When a (110)-oriented slab of ScPd (about 9 Å thick, with yttrium in place of the outermost scandium) is calculated with DFT (LDA), the calculated VBM–CBM gap is 0.0 eV. We ran rev-vdW-DF2 on the Au5Ag2(0 0 1) surface [No. 15] (11.2 Å thick) and found that its calculated VBM–CBM gap is 0.0 eV. When the Ni2AgAl3(11-20) surface [No. 156] (5.6 Å thick) is calculated with GAM, the calculated VBM–CBM gap is 0.0 eV. We ran r²SCAN+D3(BJ)-ATM on the (10-10) surface of Sc3Zn4Si2 [P-62m] (11.1 Å film) and found that its calculated VBM–CBM gap is 0.0 eV. When the Sr2Sb2Te(1 0 1) surface [No. 139] (16.6 Å thick) is calculated with DFT-HSE06, the calculated VBM–CBM gap is 0.2 eV. We ran rev-vdW-DF2 on Sr2Ag [Pnma] and found that its calculated VBM–CBM gap is 0.0 eV. When ordered Cd0.5Zn0.5O [No. 1] is calculated with DFT-PBEsol, the calculated VBM–CBM gap is 0.0 eV. We ran r²SCAN+D4 on Na2TlAs [No. 11] and found that its calculated VBM–CBM gap is 0.5 eV.